crystal & system & method & computed bandgap [eV] \\
\hline
SnBiGaSe4 & atomically thin sheet, fixed SnBiSbSe4 cell & PBE & 0.15 \\